DFT results

Crystal, Space group, expt., Method, Result
YIr2Si2, I4/mmm, -, GGA-PBEsol, intrinsic resistivity at 300 K 17.5 uOhm cm
Na₄ZnPCl₃, "P6₃/mmc, no. 194", -, r2SCAN+rVV10, net spin moment 0.00 Bohr magnetons per atom
LaCd3, Fm-3m, -, linear response in r2SCAN, electron-phonon coupling constant λ 0.44
Ba₂(CN₂)Br₂, "C2/m, no. 12", -, r²SCAN, net spin moment 0.00 Bohr magnetons per atom
LuYSnC, "P6₃mc, no. 186", -, r²SCAN, ρ 7.62 g/cm3; signed distance to the hull of all other phases (positive above) 42 meV/atom; cohesive energy E_c 5.52 eV/atom; total density of states (TDOS) at E_F 0.29 per eV per atom
beta-Si₃N₄, -, "Si3N4 (γ, spinel, Fd-3m): band gap = 5.05 eV (direct)", HSE, theoretical E_g (direct) 6.01 eV
PbBi₂Po₂, "P3̄m1, no. 164", -, r2SCAN+rVV10, formation energy -0.18 eV/atom
RbTlTe₃, "Cm, no. 8", -, r2SCAN+rVV10, theoretical E_g (direct) 1.09 eV